Computed values

formula & case & theory & Si-N distance (bond to the leaving group) [Å] & magnitude of the imaginary frequency [cm-1] & Si-F distance (forming bond) [Å] & angle between the forming bond and the bond to the leaving group [degrees] \\
\hline
the first transition state in the aqueous cleavage of the Si-N bond of Si(NHSiH3)2(OH)-NHSiH3 (a cluster model of silicon nitride) by F⁻ with NH4⁺ & 3 further explicit waters, etchant at 1 mol/L, its parts already together, associative path; at this point: Si-F forms & B3LYP-D4/C-PCM & 1.849 & 51 & 2.571 & 72 \\